At the r2SCAN level, O at an interstitial site in AlN (net spin moment: 1 μB for charge -1, 0 μB for charge -2, metastable defect configuration for charge -1) (remark: one charge is never the lowest (negative U); this method missed its lab check) shows a transition level above valence band (-1/-2) of 1.93 eV and a transition level below conduction band (-1/-2) of 2.97 eV.